Simulation summary

crystal  symmetry  system  theory  surface energy [J/m²]
MgAl2SiP4  Pmn21  (010) surface  DFT-r2SCAN  0.8